Calculated properties

crystal & symmetry & case & method & remark & result \\
\hline
Au$_{2}$CuAlTe$_{4}$ & #39 & - & DFT (PBEsol) & - & density of electronic states g(E) within roughly 0.4 eV on either side of the Fermi level 0.514 states/eV per atom \\
PtRhNiAl$_{3}$ & #139 & - & r²SCAN+SOC & - & density of electronic states g(E) within roughly 0.4 eV on either side of the Fermi level 0.365 states/eV per atom \\
Pt$_{2}$NiCu$_{9}$ & #65 & (001) biaxial strain, ε = +1.5% & DFT (PBEsol) & - & density of electronic states g(E) within roughly 0.4 eV on either side of the Fermi level 0.591 states/eV per atom; total energy per atom referenced to zero strain 1.904 meV/atom; half-trace of the in-plane stress tensor (compression negative) 1.695 GPa \\
La$_{2}$Zn$_{3}$Si & #69 & - & r²SCAN+SOC & - & density of electronic states g(E) within roughly 0.4 eV on either side of the Fermi level 0.728 states/eV per atom \\
Nb$_{2}$AlSn$_{3}$ & #43 & - & r2SCAN meta-GGA & - & density of electronic states g(E) within roughly 0.4 eV on either side of the Fermi level 0.465 states/eV per atom \\
CaSn$_{2}$Zn$_{3}$O$_{6}$ & #99 & - & r²SCAN+D3(BJ) & - & density of electronic states g(E) within roughly 0.4 eV on either side of the Fermi level 0.028 states/eV per atom \\
Co2CuPtRu2Si6 & Pm, #6 & - & r2SCAN meta-GGA & - & density of electronic states g(E) within roughly 0.4 eV on either side of the Fermi level 0.438 states/eV per atom \\
Zr$_{3}$Bi$_{2}$As & #63 & with the lattice vectors of Zr$_{3}$Bi$_{2}$Sb & r²SCAN+SOC & - & density of electronic states g(E) within roughly 0.4 eV on either side of the Fermi level 0.558 states/eV per atom \\
silver arsenate (Ag$_{3}$AsO$_{4}$) & #218 & (001) biaxial strain, ε$_{∥}$ = -3%, ε$_{⊥}$ = 0 & r2SCAN meta-GGA & - & density of electronic states g(E) within roughly 0.4 eV on either side of the Fermi level 0.249 states/eV per atom; total energy per atom referenced to zero strain 18.04 meV/atom; half-trace of the in-plane stress tensor (compression negative) -6.795 GPa \\
CoNiSi4 & Pmmn & +3% biaxial strain in the (100) plane, other dimensions held & DFT (PBEsol) & - & density of electronic states g(E) within roughly 0.4 eV on either side of the Fermi level 0.230 states/eV per atom; total energy per atom referenced to zero strain 27.41 meV/atom; half-trace of the in-plane stress tensor (compression negative) 10.78 GPa \\
Ta4ReWTiMn & Pmm2 & - & HSE06 hybrid DFT & - & density of electronic states g(E) within roughly 0.4 eV on either side of the Fermi level 0.526 states/eV per atom \\
LuSe$_{5}$ & #63 & 3 GPa & HSE06+D3(BJ) & - & density of electronic states g(E) within roughly 0.4 eV on either side of the Fermi level 0.319 states/eV per atom \\
Nb$_{2}$CoAl$_{4}$ & #8 & AFM stacking of FM (110) layers & r²SCAN+rVV10 & - & density of electronic states g(E) within roughly 0.4 eV on either side of the Fermi level 0.368 states/eV per atom; max. atomic spin moment m$_{s}$ 1.579 μB \\
Fe$_{3}$Cu & #194 & - & DFT-LDA & - & density of electronic states g(E) within roughly 0.4 eV on either side of the Fermi level 1.215 states/eV per atom; electron spin polarization in an energy window around E$_{F}$ 29.32 %; max. atomic spin moment m$_{s}$ 1.432 μB; magnetocrystalline anisotropy K per atom (K > 0 for an easy axis) -0.124 meV/atom; E$_{MCA}$/V (easy axis positive) -1.947 MJ/m³; atomic orbital magnetic moment (most magnetic element) 0.028 μB \\
ordered Hf$_{0.75}$Ti$_{0.25}$RhAs & #6 & - & DFT (PBEsol) & doubtful: the average over energy may be far from the value at the Fermi level itself, and can even change the other way & density of electronic states g(E) within roughly 0.4 eV on either side of the Fermi level 0.316 states/eV per atom \\
IrCo$_{2}$AgAl$_{4}$ & #12 & C2/m ordering & DFT (PBEsol) & - & density of electronic states g(E) within roughly 0.4 eV on either side of the Fermi level 0.460 states/eV per atom; ΔE relative to the R-3m configuration -5.563 meV/atom \\